First-principles data

Compound & Space group & Case & Functional & Result \\
\hline
rhombohedral Li2GeTeO6 & R3 & (11-20)-plane biaxial strain: -0.5% & PET-OMat-S (machine-learned potential) & ΔE vs. the undeformed cell 0.455 meV/atom; average in-plane stress (σxx + σyy)/2 (tensile > 0) -1.573 GPa \\
MgZnO2 & P3m1 & -0.5% uniaxial strain along [1-100] & PET-OMAD-S (machine-learned potential) & ΔE vs. the undeformed cell 0.107 meV/atom; uniaxial tensile stress (negative in compression) -0.574 GPa \\
rhombohedral La2PbSnO6 & R-3 & under uniaxial strain of +2.4% in the [11-20] direction & PBE & ΔE vs. the undeformed cell 3.580 meV/atom; uniaxial tensile stress (negative in compression) 3.058 GPa \\
monoclinic CdZn3S3Se & Cm & (001)-plane biaxial strain: +1.6% & Stillinger-Weber (force field) & ΔE vs. the undeformed cell 4.316 meV/atom; average in-plane stress (σxx + σyy)/2 (tensile > 0) 1.950 GPa \\